Computed values

Crystal; Case; Method; Remark; Thermochemical threshold energy at 0 K [eV]
dissociative attachment process e + BF2(NH3) → F⁻ + BF(NH3) in the gas phase; -; CCSD(T)//ωB97X-D3(BJ); "not checked against measurements; a ligand is only loosely held, with no true bond"; 2.09
the gas-phase ion-pair formation e⁻ + Ru(EtCp)Et → RuEt⁺ (rearranged) + EtCp⁻ + e⁻; -; r2SCAN-D4//ωB97X-D3(BJ); not checked against measurements; 9.29
the gas-phase dissociative electron attachment e⁻ + PHCl2 → PHCl⁻ + Cl; -; r2SCAN-D4//ωB97X-D3(BJ); not checked against measurements; 1.98
gas-phase dissociative ionization e⁻ + OtBu → Me2CO + CH3⁺ + 2 e⁻; parent molecule: tert-butoxyl radical; CCSD(T)//ωB97X-D3(BJ); not checked against measurements; 9.88
gas-phase dissociative ionization e⁻ + Ge(OH)(OiPr) → Ge(OH) + OiPr⁺ (rearranged) + 2 e⁻; -; ωB97M-V//ωB97X-D3(BJ); not checked against measurements; 9.58
gas-phase dissociative ionization e⁻ + GeH3(NHMe) → GeH3 + NHMe⁺ (rearranged) + 2 e⁻; -; PBE0-D3(BJ)//ωB97X-D3(BJ); not checked against measurements; 9.22
the gas-phase dissociative electron attachment e⁻ + TaCl5(AsH3) → TaCl4(AsH3)⁻ + Cl; -; ωB97M-V//ωB97X-D3(BJ); not checked against measurements; 1.55
the gas-phase dissociative electron attachment e⁻ + GaH(OH) → Ga(OH) + H⁻; -; ωB97M-V//ωB97X-D3(BJ); not checked against measurements; 0.23
the gas-phase dissociative electron attachment e⁻ + CuH(acac) → Cu(acac) + H⁻; acac: acetylacetonato; r2SCAN-D4//ωB97X-D3(BJ); not checked against measurements; 1.57
gas-phase dissociative ionization e⁻ + iPr-fmd → (CH3)2CHNCHNC(CH3)2⁺ + H + 2 e⁻; parent molecule: the neutral radical of the N,N'-diisopropylformamidinato ligand; CCSD(T)//ωB97X-D3(BJ); not checked against measurements; 9.66
ionizing collision of an electron with a free H2NO molecule producing NH2 + O⁺ + 2e; -; B2GP-PLYP-D3(BJ)//ωB97X-D3(BJ); not checked against measurements; 17.36
the gas-phase dissociative ionization e⁻ + RuH(PF3)2 → RuH(PF3) + PF3⁺ + 2 e⁻; -; PBE0-D3(BJ)//ωB97X-D3(BJ); not checked against measurements; 12.89
the gas-phase dissociative ionization e⁻ + AlMe2(OMe) → AlMe2⁺ + OCH3 + 2 e⁻; -; ωB97M-V//ωB97X-D3(BJ); not checked against measurements; 11.03
gas-phase dissociative electron attachment e⁻ + InMe2(OMe) → InMe(OMe)⁻ + CH3; -; PBE0-D3(BJ)//ωB97X-D3(BJ); not checked against measurements; 0.89
the gas-phase dissociative ionization e⁻ + In(CF3)2 → In(CF3)⁺ + CF3 + 2 e⁻; -; PBE0-D3(BJ)//ωB97X-D3(BJ); not checked against measurements; 8.74
electron-impact cracking of GeBrI2 gas to GeBrI⁺ + I + 2e⁻; -; CCSD(T)//ωB97X-D3(BJ); not checked against measurements; 10.16
gas-phase dissociative electron attachment e⁻ + Zn(OSiMe3)2 → Zn(OSiMe3) + OSiMe3⁻; -; B2GP-PLYP-D3(BJ)//ωB97X-D3(BJ); not checked against measurements; 1.55
gas-phase ion-pair formation e⁻ + AsH2(NEtMe) → AsH2⁻ + NEtMe⁺ (rearranged) + e⁻; -; ωB97M-V//ωB97X-D3(BJ); not checked against measurements; 6.21
gas-phase dissociative electron attachment e⁻ + nPrCHO → CH3CH2CH2CO + H⁻; parent molecule: butanal; r2SCAN-D4//ωB97X-D3(BJ); not checked against measurements; 2.92
gas-phase dissociative electron attachment e⁻ + SiF3(NEtMe) → SiF3 + NEtMe⁻; -; ωB97M-V//ωB97X-D3(BJ); not checked against measurements; 3.99
gas-phase ion-pair formation e⁻ + GeMe2(NH2)2 → GeMe2(NH2)⁺ + NH2⁻ + e⁻; -; B2GP-PLYP-D3(BJ)//ωB97X-D3(BJ); not checked against measurements; 8.97
gas-phase dissociative ionization e⁻ + SiMeBr3 → SiMeBr2⁺ + Br + 2 e⁻; -; ωB97M-V//ωB97X-D3(BJ); not checked against measurements; 11.00
electron-impact cracking of GeH2(OH) gas to GeH(OH)⁺ + H + 2e⁻; -; PBE0-D3(BJ)//ωB97X-D3(BJ); not checked against measurements; 10.75
ion-pair production in the gas phase (e + Mg(NH2)2 → Mg(NH2)⁺ + NH2⁻ + e); -; B2GP-PLYP-D3(BJ)//ωB97X-D3(BJ); not checked against measurements; 10.02